DFT results

[PBEsol ΔSCF on r2SCAN+rVV10 geometries] Ir(111) (clean surface), Cl atom (in Cl3Si; bonded to Si; one of 2 alike) of reacted SiCl4 (split into Cl3Si (on Ir) and Cl (on Ir)), coverage 0.98 × 10¹⁴ cm⁻² (remark: not checked against measurements; other products may be lower): Cl 2p3/2 CLS vs. Si-bonded Cl in gas-phase SiCl4 (WF of the adsorbate-free surface added) = -2.19 eV
[r2SCAN ΔSCF on r2SCAN+rVV10 geometries] Pt(111) (clean surface), Cl atom (bonded to 3 Pt of the surface) of the adsorbed product of the step HfCl4 → HfCl3* + Cl*, coverage 0.94 × 10¹⁴ cm⁻² (remark: not checked against measurements; the program warned about the relaxation's electronic state; the product may have lower forms): Cl 2p3/2 CLS vs. Hf-bonded Cl in gas-phase HfCl4 (WF of the adsorbate-free surface added) = -1.89 eV, initial-state part of BE(Cl 2p3/2) + Φ(adsorbate-free surface) − BE(2p3/2 of Hf-bonded Cl in HfCl4 gas) = 1.58 eV, final-state relaxation contribution to the Cl 2p3/2 chemical shift from chlorine bonded to hafnium in the free HfCl4 molecule, vacuum-referenced by adding the adsorbate-free surface's work function = -3.47 eV